DFT results

Formula & Symmetry & Case & Functional & Remark & Result \\
\hline
AlGa$_2$P$_3$ & F222 & - & DFT-PBEsol & - & energy of formation -0.06 eV/atom \\
Mo$_5$V$_6$Ti & Cmmm & (010) surface, 6.5 Å thick film & DFT-HSE06 & doubtful: it includes the strain energy of another functional's geometry & surface energy 3.03 J/m2 \\